First-principles data

Q: What does PET-MAD-S 1.6 (machine-learned potential) give for Mg2Pt6C in Fm-3m?
A: The lowest zone-center optical phonon frequency (negative if imaginary) is 71.08 cm⁻¹.

Q: What does DFT-r2SCAN give for Cu3PS4 in Pmn21 (+1.6% biaxial strain in the (001) plane)?
A: The strain-induced change in total energy is 4.619 meV/atom and the average in-plane normal stress (+ tensile, − compressive) is 2.633 GPa.

Q: What does DFT-PBEsol give for monoclinic Ti₂Zr₄N₃ in #8?
A: The enthalpy of formation is -1.31 eV/atom.

Task: estimate the DFT-HSE06 result for orthorhombic Y₂AlSi₂ in #71 (+0.5% (001) biaxial strain) (remark: without LO-TO splitting).
Answer: top zone-centre optical mode 374 cm⁻¹

Q: What does DFT-HSE06 give for monoclinic Ba₂LaZrO₆ in #12 (uniaxial strain ε = -0.8% along [010])?
A: The calculated E_g is 0.00 eV.

Q: What does DFT-PBEsol give for monoclinic Cs₂MgPbSe₂S₂ in #5 (remark: doubtful)?
A: The electron effective mass m* is 0.41 m_e.

Q: What does WC give for Zr3VN2 in Amm2 (remark: doubtful: it includes the strain energy of another functional's geometry)?
A: The enthalpy of formation is -1.24 eV/atom.

Task: estimate the DFT-HSE06 result for Sr2CN2F2 in P-3m1 (-0.5% uniaxial strain along [1-100]).
Answer: V/N 16.9 Å³ per atom